With PBE, we obtain for a two-dimensional (2D) nanosheet of H2Al2S3O (remark: doubtful: the cell and its end members may not have kept one structure) an energy of mixing from HAlO2 and HAlS2 as such sheets of 102.4 meV/atom.